Computed values

HSE06 on r²SCAN geometries run on amorphous phase of InGaZnO₄ (3 K/ps quench), Zn atom (neighbours O at 1.94, 2.00, 2.01 and 2.16 Å; H at 1.69 Å; nearest metal Zn at 2.90 Å; 1.69 Å from the defect) at interstitial H (charge 0; as H on metal; nearest metals Zn at 1.7 Å, Ga at 2.1 Å, Zn at 2.8 Å, Ga at 3.2 Å and In at 3.4 Å) (remark: a learned potential made the glass; the isotropic part lacks core polarization; this form is never the stable one in HSE06) finished: A_iso(⁶⁷Zn) = -8.5 MHz, principal ⁶⁷Zn HFCC (smallest in magnitude) = -11.8 MHz, principal value of A(⁶⁷Zn) with the second-largest magnitude = 13.1 MHz, ⁶⁷Zn hyperfine principal value (largest in magnitude) = -26.8 MHz